DFT results

According to r2SCAN+rVV10, TlLaSnBr₆ (#163) has a theoretical band gap of 3.12 eV. According to r2SCAN+rVV10, BaSr₄Te₅ (#139) has a theoretical band gap of 1.96 eV.